HfZr2C3 [I4/mmm], P substituting for C (next to 4 Hf and 2 Zr), 1 in 15 / r2SCAN+D3(BJ)-ATM / substitution energy 0.1 eV
ferroelectric LiNbO3, H at the Li position, 1 out of 14 / optB86b-vdW (remark: doubtful: it includes the strain energy of another functional's geometry) / substitution energy 2.5 eV
Ba4AgAuO6 [Cmcm, orthorhombic], Cl at the O position (site 3 of 3), 1 out of 12 / DFT (PBEsol) / substitution energy 1.7 eV
Ba2CuTeO6 [I4/mmm, tetragonal], Nb at the Te position, 1 out of 4 / r2SCAN+D3(BJ) / substitution energy -5.1 eV
Ge4STe3 [Cm, monoclinic], I at the Te position (site 1 of 4), 1 out of 12 / MACE-MPA-0 (machine-learned potential) / substitution energy 0.1 eV
VNi3Se4 [P-43m, cubic], Ta at the vanadium position, 1 out of 4 / AM05 (remark: doubtful: it includes the strain energy of another functional's geometry) / substitution energy 0.2 eV
Ca2Pt3PdZn4 [P-4m2, tetragonal], Au at the Zn position (site 2 of 3), 1 out of 16 / SCAN+rVV10 (remark: doubtful: it includes the strain energy of another functional's geometry) / substitution energy 0.6 eV
KClF6 [R-3, rhombohedral], Br at the Cl position, 1 out of 4 / DFT (PBEsol) (remark: doubtful: two programs disagree under PBEsol) / substitution energy -2.2 eV
Fe6Ga2N [P4/mmm], O substituting for N, 1 in 4 / OFR2 (remark: doubtful: it includes the strain energy of another functional's geometry) / substitution energy -0.6 eV
KSe [P-62m, hexagonal], Ca at the K position (site 1 of 2), 1 out of 18 / hybrid DFT (HSE06) (remark: doubtful: it includes the strain energy of another functional's geometry) / substitution energy -0.8 eV
GeSi11C2 [R3m, rhombohedral], O at the C position (site 1 of 2), 1 out of 6 / DFT (PBEsol) / substitution energy -4.3 eV
Pd5SnGe [P4/mmm, tetragonal], Cd at the Sn position, 1 out of 4 / r2SCAN+SOC (remark: doubtful: it includes the strain energy of another functional's geometry) / substitution energy 0.6 eV
Pb2OClI [C2/m, monoclinic], N at the O position, 1 out of 6 / hybrid DFT (HSE06) (remark: doubtful: it includes the strain energy of another functional's geometry) / substitution energy 4.7 eV
Pt5PdSe12 [C2/m, monoclinic], As at the Se position (site 4 of 4), 1 out of 24 / r2SCAN+D3(BJ) / substitution energy 0.5 eV
La2PtAl3 [R-3m, rhombohedral], Zn at the Al position, 1 out of 12 / hybrid DFT (HSE06) / substitution energy 0.4 eV
Zr3W3Al2C4 [P3m1, trigonal], Ti at the Zr position (site 2 of 3), 1 out of 12 / DFT (r2SCAN) / substitution energy -0.1 eV
Mg2SiO4 [P-3m1], Ru substituting for Mg (site 1 of 2), 1 in 8 / DFT (PBEsol) / substitution energy 6.6 eV
Mg3Ag4Al [R-3m, rhombohedral], Zn at the Al position, 1 out of 4 / DFT (r2SCAN) / substitution energy 0.2 eV
Ir2Si [Pnma, orthorhombic], Au at the Si position, 1 out of 8 / DFT (r2SCAN) / substitution energy 3.9 eV
Pt2Te3 [R-3m], Sn substituting for Pt (next to 6 Te), 1 in 16 / DFT (PBEsol) / substitution energy 1.2 eV
NbAsTe [C2/m, monoclinic], Mo at the Nb position, 1 out of 10 / r2SCAN+SOC (remark: doubtful: it includes the strain energy of another functional's geometry) / substitution energy 1.5 eV
SrTl2O2 [R-3m, rhombohedral], Hg at the Tl position, 1 out of 14 / rVV10 / substitution energy 1.4 eV
Ti10Ga6C [P-31m, trigonal], Ge at the Ga position, 1 out of 18 / r2SCAN+SOC (remark: doubtful: it includes the strain energy of another functional's geometry) / substitution energy -0.7 eV
Li3SbS4 [I-42m, tetragonal], P at the Sb position, 1 out of 8 / r2SCAN+rVV10 / substitution energy -0.6 eV
Ge4Si5C3 [P3m1, trigonal], Bi at the Ge position (site 1 of 4), 1 out of 12 / DFT (LDA) / substitution energy 1.2 eV
Rb2Sb2SSe3 [P1, triclinic], Br at the Se position (site 2 of 3), 1 out of 12 / hybrid DFT (HSE06) / substitution energy -0.2 eV
Mg3CdZn4S8 [P3m1, trigonal], Ag at the Mg position (site 1 of 3), 1 out of 9 / DFT (PBEsol) / substitution energy 3.7 eV
Co2ZrSi2 [I4/mmm, tetragonal], Ga at the Zr position, 1 out of 5 / DFT (r2SCAN) / substitution energy 4.3 eV
CaV2O5 [Pmmn], S substituting for O (next to 1 V), 1 in 20 / DFT (PBEsol) (remark: not the ground state) / substitution energy 3.1 eV
Ca2Ir4Ga3Al [P-4m2], Zn substituting for Ga (4-fold site), 1 in 12 / DFT (PBEsol) / substitution energy 0.7 eV
MgC2 [P42/mnm, tetragonal], Cd at the Mg position, 1 out of 16 / DFT (r2SCAN) / substitution energy 2.1 eV
In3Al3P5Sb [Pm, monoclinic], Ru at the In position (next to 4 P), 1 out of 6 / PET-OMat-S (machine-learned potential) / substitution energy 1.7 eV